Calculated properties

crystal; space group; system; functional; remark; result
antifluorite beryllium carbide; -; -; WC; -; directionally averaged hole effective mass (harmonic mean) 0.314 m₀
monoclinic Ge3O8Si; P2/m; -; r2SCAN; -; directionally averaged hole effective mass (harmonic mean) 1.293 m₀
orthorhombic Al4As3P; Pmm2; +1.5% biaxial strain in the (001) plane; RPBE; -; "directionally averaged hole effective mass (harmonic mean) 0.248 m₀; energy difference ΔE with respect to the unstrained lattice 3.463 meV atom⁻¹; average of the two in-plane principal stresses (tension taken as positive) 1.579 GPa"
orthorhombic BN4Sc3; Cmc21; -; r2SCAN; -; directionally averaged hole effective mass (harmonic mean) 1.110 m₀
cubic Ge5N8Si; F-43m; -; PBEsol; -; directionally averaged hole effective mass (harmonic mean) 0.690 m₀
monoclinic Cs2Se3Si; C2/m; +1.8% shear strain between [001] and [010]; PBEsol; -; "directionally averaged hole effective mass (harmonic mean) 1.447 m₀; energy difference ΔE with respect to the unstrained lattice 0.152 meV atom⁻¹; shearing stress (τ) 0.076 GPa"
BaInBO3F2; P-62c; -; PBEsol; doubtful; directionally averaged hole effective mass (harmonic mean) 2.769 m₀
rhombohedral AgLiO6Ta2; R3; -; PBE; doubtful; directionally averaged hole effective mass (harmonic mean) 1.867 m₀
trigonal Cd2SSeTe2Zn2; P3m1; -; PBEsol; -; directionally averaged hole effective mass (harmonic mean) 0.199 m₀
trigonal AlBInN3; P3m1; -; PBE; doubtful: the gap is so narrow that the bands may be inverted; directionally averaged hole effective mass (harmonic mean) 0.516 m₀
trigonal Al2BN6Y3; P3m1; -; r2SCAN; -; directionally averaged hole effective mass (harmonic mean) 2.099 m₀
tetragonal CdO2Sn; P4mm; on the lattice of MgSnO2; r2SCAN+rVV10; -; directionally averaged hole effective mass (harmonic mean) 1.699 m₀
GeSc3SbS7; P3m1; -; rVV10; -; directionally averaged hole effective mass (harmonic mean) 0.712 m₀
monoclinic CsInS3; P21/c; -; PBEsol; -; directionally averaged hole effective mass (harmonic mean) 1.859 m₀
WTeO6; P4mm; -; LDA+U; doubtful; directionally averaged hole effective mass (harmonic mean) 1.393 m₀
AgAsS2; R-3m; -; SCAN; -; directionally averaged hole effective mass (harmonic mean) 0.268 m₀
trigonal Cd2MgS8Zn5; P3m1; -; PBE; -; directionally averaged hole effective mass (harmonic mean) 0.574 m₀
orthorhombic AlGaN3Y; Imm2; -; revPBE; -; directionally averaged hole effective mass (harmonic mean) 0.387 m₀
rhombohedral AuInLi6S4; R-3; -; PBEsol; doubtful; directionally averaged hole effective mass (harmonic mean) 0.761 m₀
monoclinic CaLa2O6Sn; P21/c; -; PBE; doubtful; directionally averaged hole effective mass (harmonic mean) 2.604 m₀
Sr2BiTaO6; Pmm2; on the lattice of Ba2BiTaO6; revPBE; doubtful; directionally averaged hole effective mass (harmonic mean) 1.136 m₀
orthorhombic Mo3Se8W; Imm2; -; GFN1-xTB (tight binding); doubtful; directionally averaged hole effective mass (harmonic mean) 1.311 m₀
monoclinic zinc metasilicate (ZnSiO3); C2/m; -; GLLB-SC; doubtful; directionally averaged hole effective mass (harmonic mean) 1.494 m₀
tetragonal Hf2O6PbSr; P4/mmm; -; PBE; doubtful; directionally averaged hole effective mass (harmonic mean) 1.496 m₀
YGa3N4; Pc; -; vdW-DF-cx; doubtful; directionally averaged hole effective mass (harmonic mean) 0.534 m₀
tetragonal O6Pb2SbSc; P4/mmm; +2.4% biaxial strain in the (100) plane; PBE; -; "directionally averaged hole effective mass (harmonic mean) 0.632 m₀; energy difference ΔE with respect to the unstrained lattice 12.34 meV atom⁻¹; average of the two in-plane principal stresses (tension taken as positive) 5.765 GPa"
Ga5AlAs6; P3m1; -; r2SCAN+rVV10; -; directionally averaged hole effective mass (harmonic mean) 0.162 m₀
B6N5P; Cm; +2.4% biaxial strain in the (001) plane; GLLB-SC; -; directionally averaged hole effective mass (harmonic mean) 0.387 m₀
tetragonal sodium tetrafluoroaurate (NaAuF4); I4/mcm; -; PBEsol; doubtful; directionally averaged hole effective mass (harmonic mean) 2.180 m₀
monoclinic AlAs5Ga2In2; C2; -; PBEsol+D3(BJ); doubtful: the gap is so narrow that the bands may be inverted; directionally averaged hole effective mass (harmonic mean) 0.064 m₀
monoclinic zirconium tetrafluoride (ZrF4); P2/c; -; rev-vdW-DF2; doubtful: it relaxed to a cell whose proportions differ from the given one's by over 8%; directionally averaged hole effective mass (harmonic mean) 2.939 m₀
trigonal Cd6S5Se; P3m1; -; WC; -; directionally averaged hole effective mass (harmonic mean) 0.320 m₀